Calculated properties

- CoAuO2 (R-3m): r2SCAN+U electron–LO-phonon coupling constant α_e 0.118, stabilisation energy of the electron polaron 8.2 meV, conduction-band polaron mass 0.81 m₀, hole–LO-phonon Fröhlich coupling α_h 0.126, hole polaron binding energy 8.7 meV, average energy of the polar longitudinal-optic modes 69 meV